Simulation summary

When the ruthenium interstitial in m-HfO2 (charge state +3, total spin 1/2, approximate point group Ci (-1)) is calculated with r2SCAN on HSE06 geometries, the net spin on all the Hf atoms is 0.00 electrons, the net spin on all the O atoms is 0.24 electrons and the net spin on all the Ru atoms is 0.76 electrons.